| compound | symmetry | functional | result |
|---|---|---|---|
| YCo3O6 | P21/c | r2SCAN | bulk modulus B_0 222 GPa |
| tetragonal KBa₁₁Ru₄H₂₄O₃F | P4/m | r2SCAN | mass per unit volume 5.28 g/cm^3; decomposition energy ΔE_d (compound minus competing phases) 36 meV/atom; cohesive energy per atom 3.61 eV atom⁻¹ |